Calculated properties

Co2InGe [Fm-3m] | DFT (LDA) | calculated E<sub>gap</sub> 0.00 eV